Calculated properties

crystal	space group	system	theory	remark	result
Ir₂CuAl	P4mm, no. 99	-	r2SCAN+SOC	-	DOS within ~0.2 eV of EF 0.699 states/eV per atom; average vF 3.483 10⁵ m/s
TmSc₂O₄I	P4/mmm, no. 123	-	HSEsol	doubtful: the run may have ended in a false, metastable or unconverged electronic or spin state	DOS within ~0.2 eV of EF 0.337 states/eV per atom; spin polarization around the Fermi energy -100 %; maximum atom-resolved spin moment 1.946 Bohr magnetons
MgZnAg₂	Fm3̄m, no. 225	-	vdW-DF-cx	-	DOS within ~0.2 eV of EF 0.255 states/eV per atom; average vF 13.68 10⁵ m/s
B19 TiAu	-	+1% isotropic strain within the (001) plane	PBEsol	doubtful: the average over energy may be far from the value at the Fermi level itself, and can even change the other way	DOS within ~0.2 eV of EF 1.001 states/eV per atom
CaFe2Si2	I4/mmm	-1% uniaxial strain along [100]	LDA	-	DOS within ~0.2 eV of EF 0.918 states/eV per atom; spin polarization around the Fermi energy -54.66 %; maximum atom-resolved spin moment 1.369 Bohr magnetons
SrPt₅	P6/mmm, no. 191	-1.2% isotropic strain within the (101̄0) plane	LDA	-	DOS within ~0.2 eV of EF 0.611 states/eV per atom
Mo₂Ru₃Ir₂Rh	Amm2, no. 38	-	WC	-	DOS within ~0.2 eV of EF 0.560 states/eV per atom
V2CuGa	P4/mmm	-	revTPSS	-	DOS within ~0.2 eV of EF 0.867 states/eV per atom; average vF 3.190 10⁵ m/s
La₂YGa	P4/mmm, no. 123	at the lattice parameters of La₂YSn	HSE12+SOC	doubtful	DOS within ~0.2 eV of EF 0.693 states/eV per atom
BaSrAg₂Ga₂	P3̄m1, no. 164	-	PBEsol	-	DOS within ~0.2 eV of EF 0.863 states/eV per atom; Hill-averaged shear modulus GH 12.83 GPa; VRH Young's modulus 34.93 GPa; C11 73.94 GPa; C12 42.79 GPa; C13 34.29 GPa
half-Heusler CoNbSb	-	-	LDA	-	DOS within ~0.2 eV of EF 1.471 states/eV per atom; average vF 2.181 10⁵ m/s
BaTiMnBi₂O	Pmmm, no. 47	-	PBEsol	doubtful: it relaxed to a cell whose proportions differ from the given one's by over 8%	DOS within ~0.2 eV of EF 0.461 states/eV per atom; spin polarization around the Fermi energy 18.52 %; Hill-averaged shear modulus GH 28.24 GPa; VRH Young's modulus 73.86 GPa; maximum atom-resolved spin moment 3.096 Bohr magnetons; polycrystalline Poisson's ratio ν (Hill average) 0.308
Ti₄WCo₃	P4/mmm, no. 123	-	vdW-DF3-opt2	-	DOS within ~0.2 eV of EF 0.973 states/eV per atom
Ti2SiPTe2	P-4m2	-	rVV10	-	DOS within ~0.2 eV of EF 0.352 states/eV per atom; Hill-averaged shear modulus GH 31.54 GPa; VRH Young's modulus 78.62 GPa; C11 161.2 GPa; C12 37.14 GPa; C13 20.73 GPa
HfTiTa4	F-43m	on the lattice of HfZrTa4	r2SCAN+rVV10+SOC	-	DOS within ~0.2 eV of EF 2.251 states/eV per atom
MgLa₂Y	I4̄m2, no. 119	-	r2SCAN+SOC	doubtful: the average over energy may be far from the value at the Fermi level itself, and can even change the other way	DOS within ~0.2 eV of EF 1.394 states/eV per atom